ordered Ba0.5Sr0.5I0.5Cl1.5 (R3m, rhombohedral)
functional: GGA-PBEsol
ε_∞ (isotropic average): 3.204
n_avg (long-wavelength limit, mean over directions): 1.790
birefringence (n_e − n_o): -0.007